Simulation summary

| Formula | Method | Remark | Result |
|---|---|---|---|
| Re(0001)/NdSF(001) contact | r2SCAN+rVV10 with HSE06 band edges | this method failed a lab check: a barrier's change between two metals on one substrate; 4f levels left out | n-type Schottky barrier -0.128 eV; p-type Schottky barrier 2.18 eV |
| Sc3InN(100)/LaVO4(001) contact | r2SCAN+rVV10 with HSE06 band edges | this method failed a lab check: a barrier's change between two metals on one substrate | n-type Schottky barrier 0.637 eV; p-type Schottky barrier 4.48 eV |
| WSi2(101)/cubic LaAlO3(110) contact, fit 2 | r2SCAN+rVV10 with HSE06 band edges | this method failed a lab check: a barrier's change between two metals on one substrate | n-type Schottky barrier 0.563 eV; p-type Schottky barrier 4.31 eV |
| P4/mmm FePt(100) on P3121 Te(10-10) | r2SCAN+rVV10 with HSE06 band edges | this method failed a lab check: a barrier's change between two metals on one substrate | n-type Schottky barrier 0.408 eV; p-type Schottky barrier 0.00379 eV |
| P-6m2 LiPd(10-11) on Cmce KO(110), fit 3 | r2SCAN+rVV10 with HSE06 band edges | this method failed a lab check: a barrier's change between two metals on one substrate | n-type Schottky barrier 1.61 eV; p-type Schottky barrier 2.63 eV |
| Ir(110)/InS(100) contact | r2SCAN+rVV10 with HSE06 band edges | this method failed a lab check: a barrier's change between two metals on one substrate | n-type Schottky barrier 0.341 eV; p-type Schottky barrier 1.55 eV |
| Ir(001)/LaPO4(010) stack | r2SCAN+rVV10 with HSE06 band edges | - | n-type Schottky barrier 4.23 eV |
| Ni3Se2(01-12)/MnO(100) contact | r2SCAN+rVV10 with HSE06 band edges | this method failed a lab check: a barrier's change between two metals on one substrate | n-type Schottky barrier 1.67 eV; p-type Schottky barrier 1.34 eV |
| Fe5Si3 on SiGe(110) | r2SCAN with HSE06 band edges | - | n-type Schottky barrier 0.622 eV; p-type Schottky barrier 0.412 eV |
| ScGe2(010)/Sr3Ti2O7(001) contact, fit 2 | r2SCAN+rVV10 with HSE06 band edges | this method failed a lab check: a barrier's change between two metals on one substrate | n-type Schottky barrier -0.0323 eV; p-type Schottky barrier 3.48 eV |
| body-centered cubic W(111)/Sb2Se3(100) contact | r2SCAN+rVV10 with HSE06 band edges | this method failed a lab check: a barrier's change between two metals on one substrate | n-type Schottky barrier 0.911 eV; p-type Schottky barrier 0.430 eV |
| Ti5Si3/InGaP2(110) contact | r2SCAN with HSE06 band edges | this method failed a lab check: a barrier's change between two contacts on one III–V crystal; this method failed a lab check: a barrier's change between two nitrides or other such compounds on Si or Ge | n-type Schottky barrier 0.787 eV; p-type Schottky barrier 0.946 eV |